Computed values

LAK gives N_O in an amorphous-HfO$_2$ stack between TiN(001) electrodes carrying 5.2×10¹⁴ additional O per cm² (distance to the outermost electrode plane 9.5 Å, interface 1, in am-HfO$_2$, coordination 4 Hf, sheet density 8.6×10¹³ cm⁻²) (remark: one site in one model; includes a wider rearrangement of the stack; not checked against measurements) a formation energy at the metal gate Fermi level, chemical potentials from N$_2$ and O$_2$ molecules of 4.50 eV.